First-principles data

Within r²SCAN+rVV10, tetragonal MnGa(001)/orthorhombic Bi₂Al₄O₉(100) (remark: this method failed a lab check: work of separation) is found to have a work of separation of 2.08 J/m². the In₀.₁₈₇₅Ga₀.₈₁₂₅As₀.₃₁₂₅P₀.₆₈₇₅/AlGaP (Al content 12.5%) heterojunction, (001) orientation, at the in-plane lattice constant of Al₀.₁₂₅Ga₀.₈₇₅P was studied in HSE06 with spin–orbit coupling, where its electron barrier from the first layer into the second equals -0.0106 eV, its hole barrier from the first layer into the second equals 0.431 eV, its theoretical first layer's gap equals 1.82 eV and its theoretical second layer's gap equals 2.24 eV. Within HSE06 with spin–orbit coupling, the CdS/HgZnSe (Hg content 50%) heterojunction, (001) orientation, at the in-plane lattice constant of InP is found to have an electron barrier from the first layer into the second of -0.437 eV, a hole barrier from the first layer into the second of -0.810 eV, a theoretical first layer's gap of 2.09 eV and a theoretical second layer's gap of 0.845 eV. Within r²SCAN+rVV10, tetragonal Pr₂O₂Te(103)/rhombohedral BaTiO₃(11-20) is found to have a work of separation of 1.28 J/m², a shortest distance across of 1.99 Å and an interface dipole of -0.178 eV. cubic TiN(100)/tetragonal Rb₂HgO₂(001) was studied in r²SCAN+rVV10, where its shortest distance across equals 1.70 Å and its interface dipole equals -0.272 eV. P63/mmc PdTe(10-11) on F-43m ZnTe(110), fit 2 was studied in r²SCAN+rVV10 (remark: this method failed a lab check: work of separation), where its work of separation equals 0.592 J/m². the a-HfO₂–CoTi interface was studied in r2SCAN meta-GGA (remark: a learned potential made the glass), where its work function of the parted electrode equals 3.50 eV and its unrelaxed work of separation equals 3.46 J/m². cubic BAs(111)B grown on tetragonal HfSiO₄(100) was studied in r²SCAN+rVV10 with HSE06 band edges, where its valence offset (film less substrate) equals 5.08 eV and its conduction offset (film less substrate) equals -0.459 eV. orthorhombic Cu₂ZnSiS₄(010)/rhombohedral NaInSe₂(01-12) was studied in r²SCAN+rVV10, where its work of separation equals 0.230 J/m², its shortest distance across equals 2.50 Å and its interface dipole equals 0.375 eV. Within r²SCAN+rVV10, hexagonal ZrB₂(0001)/rhombohedral CaSnO₃(0001) is found to have a shortest distance across of 2.07 Å and an interface dipole of 4.18 eV. the Ti(10-10)/monolayer MoSe₂ contact was studied in r²SCAN+rVV10 with HSE06 band edges (remark: the sheet didn't stay whole; this method failed a lab check: a barrier's change between two contacts, against spectra), where its electron barrier equals 0.920 eV and its hole barrier equals 0.885 eV. cubic NaCl(100) grown on cubic KI(100) was studied in r²SCAN+rVV10 with HSE06 band edges, where its valence offset (film less substrate) equals -1.74 eV and its conduction offset (film less substrate) equals 0.235 eV. Within r²SCAN+rVV10 with HSE06's edges, NbGe₂ (I4/mmm, no. 139) is found to have a Schottky barrier for electrons against GaN(10−10) by r2SCAN+rVV10 with HSE06's edges of 1.09 eV and a Schottky barrier for holes against GaN(10−10) by r2SCAN+rVV10 with HSE06's edges of 2.16 eV. cubic NaF(100) grown on tetragonal KAlF₄(001) was studied in r²SCAN+rVV10 with HSE06 band edges, where its valence offset (film less substrate) equals 0.237 eV and its conduction offset (film less substrate) equals -0.625 eV. orthorhombic TlI(111)/cubic Ge(111), coincidence cell 4 was studied in r²SCAN+rVV10, where its work of separation equals 0.732 J/m², its shortest distance across equals 2.70 Å and its interface dipole equals -0.460 eV. Within r²SCAN+rVV10, Pnma TiSi(110) on Fm-3m Co(100) is found to have a work of separation of 3.76 J/m², a shortest distance across of 2.26 Å and a contact potential of -0.368 eV. cubic Al(111)/trigonal Pr₂O₃(0001) was studied in r²SCAN+rVV10 (remark: this method failed a lab check: work of separation), where its work of separation equals 1.06 J/m². the tetragonal Mo₅Si₃(110)/trigonal SrMg₂Bi₂(0001) interface was studied in r²SCAN+rVV10 with HSE06 band edges (remark: this method failed a lab check: a barrier's change between two metals on one substrate), where its electron barrier equals 0.543 eV. P63/mmc WSe2(0001) on Pm-3m SrTiO3(100) was studied in r²SCAN+rVV10 with HSE06 band edges, where its valence offset (film less substrate) equals 1.89 eV and its conduction offset (film less substrate) equals -0.0273 eV. Within r²SCAN+rVV10, a vertical SnO/WSSe heterostructure of monolayers is found to have a binding energy of 13.3 meV/Å², a spacing of 3.81 Å and an interface dipole of -0.0189 eV. orthorhombic SrRuO₃(100)/trigonal SiTe₂(01-11) was studied in r²SCAN+rVV10, where its work of separation equals 1.36 J/m², its shortest distance across equals 1.61 Å and its contact potential equals 0.395 eV. Within r²SCAN+rVV10, hexagonal ScB₂(10-11)/cubic CaO(100) is found to have a shortest distance across of 2.19 Å and an interface dipole of 1.94 eV. Within r²SCAN with HSE06 band edges, a TiGe₂ contact on AlP(001) (remark: this method failed a lab check: a barrier's change between two contacts on one III–V crystal; this method failed a lab check: a barrier's change between two nitrides or other such compounds on Si or Ge) is found to have an electron barrier of 0.441 eV and a hole barrier of 1.82 eV. Within r2SCAN meta-GGA, wurtsalt ZnZrN₂ (P3m1, no. 156) is found to have a volume of 12.3 Å³/atom. Within r²SCAN+rVV10, hexagonal Ru(10-11)/monoclinic Bi₂Se₃O₁₀(110) is found to have a shortest distance across of 2.04 Å and an interface dipole of -0.00639 eV. Pmn21 WTe2(001) on P-3m1 Mg3Nb6O11(0001) was studied in r²SCAN+rVV10 with HSE06 band edges (remark: this method failed a lab check: a barrier's change between two metals on one substrate), where its electron barrier equals 0.754 eV and its hole barrier equals 0.427 eV. Within r²SCAN+rVV10, cubic Ta(110)/cubic V₃Sb(110) is found to have a work of separation of 4.95 J/m², a shortest distance across of 2.32 Å and a contact potential of 1.18 eV. a Be contact on CdTe(001) was studied in r²SCAN with HSE06 band edges (remark: this method failed a lab check: a barrier's change between two contacts on one III–V crystal; this method failed a lab check: a barrier's change between two nitrides or other such compounds on Si or Ge), where its electron barrier equals 0.473 eV and its hole barrier equals 0.770 eV. Cmcm LaRh(010) on F-43m CdS(110) was studied in r²SCAN+rVV10 (remark: this method failed a lab check: work of separation), where its work of separation equals 1.43 J/m². Within r²SCAN+rVV10, hexagonal Nb₅N₆(0001)/hexagonal MgTe(10-10) is found to have a shortest distance across of 2.08 Å and an interface dipole of -0.598 eV. cubic NbN(100)/tetragonal PrOI(001) was studied in r²SCAN+rVV10 (remark: this method failed a lab check: work of separation), where its work of separation equals 0.356 J/m². Within a dielectric-dependent hybrid with spin–orbit coupling, the β-Al₀.₇₅In₀.₅Ga₀.₇₅O₃/β-Al₁.₂₅In₀.₅Ga₀.₂₅O₃ heterojunction, (010) orientation, at the in-plane lattice constant of β-Ga₂O₃ (remark: this method failed a lab check: barrier for holes) is found to have a hole barrier from the first layer into the second of 0.182 eV.